Computed values

According to DD-PBE0 on HSE06 geometries, the Cr_{Ti} defect in anatase TiO2 [I41/amd, no. 141] (charge +2, spin 1, about Cs symmetry, nucleus: Cr with 6 O at 1.62 to 2.06 Å, part of the defect and with the most spin) (remark: transition-metal guests' couplings missed their lab check; a lower, rearranged state exists; the ground state is unsure; the orbital term is left out, and may be large) has a Fermi contact hyperfine coupling of ⁵³Cr of 16.5 MHz and an anisotropic hyperfine constant b of ⁵³Cr (A∥ = a + 2b) of 13.9 MHz.
According to HSE06, the Cr_{Al} defect in alpha-Al2O3 [R-3c, no. 167] (charge -2, spin 5/2, about C3 symmetry, nucleus: Cr with 3 O at 2.01 Å, part of the defect and with the most spin) (remark: transition-metal guests' couplings missed their lab check; the orbital term is left out, and may be large) has a Fermi contact hyperfine coupling of ⁵³Cr of 15.4 MHz and an anisotropic hyperfine constant b of ⁵³Cr (A∥ = a + 2b) of 1.11 MHz.